At the r2SCAN level, interstitial O at the asymmetric 33.6° grain boundary (-2 -13 5)/(-3 -3 2) (Σ33) in bcc Mo (site ranked 66 of 90 from the most stable by a learned potential, 0.72 solute atoms per nm²) (remark: not checked against measurements) shows a segregation energy from its most stable site in bulk Mo (negative if bound) of -0.58 eV.